Computed values

r2SCAN predicts that BeGeN2 (Pna21) has a G of 157 GPa, an E-modulus of 377 GPa, a transverse contraction ratio of 0.20, a mass per unit volume of 4.96 g/cc, an inverse volume compressibility of 208 GPa and a universal anisotropic index of 0.11. r2SCAN gives AuH3Rb2 (C2/c) a me* (DOS) of 0.53 m_e, a conduction-band effective DOS at 300 K of 9.7e+18 cm⁻³, an energy separation between the two lowest conduction bands of 1.61 eV, a hole effective mass mh* of 2.5 m_e, a density-of-states mass md* for holes of 6.7 m_e and an effective density of states for holes at T = 300 K of 4.4e+20 cm⁻³.